{"compound": "Sr₂ZrSnO₆", "space_group": "C2/m, #12", "method": "SOGGA11", "effective mass of electrons [mₑ]": 0.53}
{"compound": "Cs2PdNiH6", "space_group": "P-3m1", "method": "TPSS", "remark": "doubtful: the gap is so narrow that the bands may be inverted", "effective mass of electrons [mₑ]": 0.30}
{"compound": "BaGe₃Te₄", "space_group": "Pm, #6", "system": "-0.75% biaxial strain in the (100) plane", "method": "TASK", "effective mass of electrons [mₑ]": 0.32}
{"compound": "CaGaAsO", "space_group": "P6₃mc, #186", "method": "PBEsol", "remark": "doubtful", "effective mass of electrons [mₑ]": 0.13}
{"compound": "α-copper gallium oxide", "system": "-0.75% uniaxial strain along [11-20]", "method": "r2SCAN", "effective mass of electrons [mₑ]": 0.48}
{"compound": "In6GaSb7", "space_group": "R3", "method": "HISS", "effective mass of electrons [mₑ]": 0.04}
{"compound": "cesium hexafluoromanganate(IV)", "space_group": "P3̄m1, #164", "method": "PBEsol", "remark": "doubtful", "effective mass of electrons [mₑ]": 9.08}
{"compound": "cubic perovskite potassium niobate", "system": "at 4 GPa", "method": "PBEsol", "effective mass of electrons [mₑ]": 0.37}
{"compound": "LiRhSe₂", "space_group": "P3̄m1, #164", "method": "rMGGAC", "effective mass of electrons [mₑ]": 0.56}
{"compound": "SrCF", "space_group": "C2/m, #12", "system": "-1.5% biaxial strain in the (001) plane", "method": "HSEsol", "effective mass of electrons [mₑ]": 0.82}
{"compound": "BaHfNb2O8", "space_group": "P-3m1", "method": "r2SCAN", "effective mass of electrons [mₑ]": 0.99}
{"compound": "C₈H₉NTe", "space_group": "P1̄, #2", "method": "vdW-DF3-opt1", "effective mass of electrons [mₑ]": 1.15}
{"compound": "HgZn4Te5", "space_group": "R3m", "system": "+2% uniaxial strain along [0001], other dimensions held", "method": "PBEsol", "remark": "doubtful: the gap is so narrow that the bands may be inverted", "effective mass of electrons [mₑ]": 0.04}
{"compound": "Na₂SeCl₂Br₄", "space_group": "I4/m, #87", "method": "WC", "effective mass of electrons [mₑ]": 1.00}
{"compound": "BaCdAsF", "space_group": "P4/nmm, #129", "method": "MN15-L", "effective mass of electrons [mₑ]": 0.26}
{"compound": "Rb₄HfO₄", "space_group": "I4̄2m, #121", "method": "MS-PBEl", "effective mass of electrons [mₑ]": 0.58}
{"compound": "Y₂SSe₂", "space_group": "R3m, #160", "method": "r2SCAN+rVV10", "effective mass of electrons [mₑ]": 0.72}
{"compound": "MgCdS₂", "space_group": "P3m1, #156", "system": "on the lattice of MgZnS2", "method": "PBEsol", "effective mass of electrons [mₑ]": 0.21}
{"compound": "Al₅As₄Sb", "space_group": "I4̄, #82", "system": "+2.25% uniaxial strain along [001]", "method": "HSE06", "effective mass of electrons [mₑ]": 0.32}
{"compound": "BaIn₂O₄", "space_group": "R3̄m, #166", "method": "r2SCAN+D3(BJ)", "effective mass of electrons [mₑ]": 0.41}
{"compound": "zinc-blende BeS", "space_group": "F-43m", "system": "-0.75% biaxial strain in the (111) plane", "method": "WC", "effective mass of electrons [mₑ]": 0.36}
{"compound": "alpha-magnesium sesquicarbide", "method": "rSCAN", "effective mass of electrons [mₑ]": 0.46}
{"compound": "ScSiGeTaO₈", "space_group": "I4̄m2, #119", "method": "r2SCAN+rVV10", "effective mass of electrons [mₑ]": 2.04}
{"compound": "Na₂HgSiS₃Se", "space_group": "Cm, #8", "method": "HSE06", "effective mass of electrons [mₑ]": 0.24}